Calculated properties

When trigonal Ni2SrF6 (P-31m, trigonal) is calculated with r2SCAN meta-GGA, the calculated E_g is 3.40 eV. We ran r2SCAN meta-GGA on the (11-1) facet of monoclinic Sc5As2 (C2/c, monoclinic) and found that its surface energy is 1.17 J/m². We ran r2SCAN+rVV10 on the (012) facet of orthorhombic BaI2 and found that its surface energy is 0.35 J/m². We ran r2SCAN with the coupling to phonons on tetragonal Nb2Ge (I4/mcm, tetragonal) (spin-orbit: if heavy) and found that its r2SCAN electronic specific heat coefficient γ, including any spin-orbit correction is 8.14 mJ/(mol K²). When orthorhombic perovskite GaNdO3 is calculated with HSE06 hybrid DFT (remark: 4f moments left out), the net spin moment is 0.00 μB/atom. When trigonal InTiZrN (P-3m1, trigonal) is calculated with HSE06 hybrid DFT, the mass per unit volume is 7.05 g/cc and the energy relative to competing phases is 26 meV/atom. When wolframite-type TaScO4 is calculated with r2SCAN's bands fitted to HSE06's (with spin-orbit coupling), the band gap used in the calculation (HSE06 with spin-orbit coupling) is 5.80 eV. When tetragonal VCaO2 (I41/amd, tetragonal) is calculated with r2SCAN meta-GGA, the bulk modulus is 148 GPa. When monoclinic In2Tm13 (C2/m, monoclinic) is calculated with r2SCAN+rVV10, the mean linear thermal expansion coefficient at 300 K within the full quasi-harmonic approximation (r2SCAN) is 9.8 ×10⁻⁶ K⁻¹, the absolute ratio of negative- to positive-Grüneisen mode contributions to thermal expansion at 300 K, calculated with r²SCAN is 0.00 % and the Young's modulus × (r2SCAN+vdW average linear CTE at 300 K)² is 6.6 J/(m³ K²). We ran r2SCAN meta-GGA on rhombohedral Ti2ZnMgO6 (R3, rhombohedral) and found that its net spin moment is 0.00 μB/atom. We ran Boltzmann equation in r2SCAN on monoclinic TiMgLa2O6 (P21/c, monoclinic) and found that its r2SCAN BTE coherent share of κ_lat at 300 K is 12.55 %, its highest-to-lowest directional ratio of lattice thermal conductivity κ_l at 300 K obtained by solving the BTE with r2SCAN force constants is 1.26, its minimum principal component of κ_ph(300 K) from the BTE at the r²SCAN level is 3.84 W/(m K), its mean relative phonon linewidth at 300 K (BTE, r2SCAN) is 2.98 % and its isotropic average of the lattice thermal conductivity at 300 K at the r2SCAN level is 4.31 W/(m K). When triclinic PdTeCl2 (P-1, triclinic) is calculated with HSE06 hybrid DFT, the calculated E_g is 1.74 eV. When the (111) facet of cubic Ca3N2 (Ia-3, cubic) is calculated with r2SCAN meta-GGA, the surface energy is 0.78 J/m². When the (010) surface of Co3Ni13 (Amm2) is calculated with r2SCAN+rVV10, the surface energy is 2.46 J/m². We ran r2SCAN meta-GGA on rhombohedral Al5Y9S21 (R3, rhombohedral) and found that its formation energy per atom is -2.00 eV atom⁻¹. When orthorhombic SnHf2Sc (Cmcm, orthorhombic) is calculated with r2SCAN meta-GGA, the mass per unit volume is 9.28 g/cc, the energy relative to competing phases is -23 meV/atom, the cohesion energy is 5.46 eV atom⁻¹ and the density of states at the Fermi level is 0.53 per eV per atom.